Task: estimate the PBE result for Au$_{3}$Cu$_{4}$ (Imm2, orthorhombic).
Answer: density of states within about 0.2 eV of the Fermi energy 0.267 states/eV per atom

Task: estimate the PBE result for MnHfO3 (R3c).
Answer: lattice constant a 5.384 Å, c-axis length 14.47 Å, mass density 7.718 g/cm3 and mean nearest-neighbour (NN) spacing 2.064 Å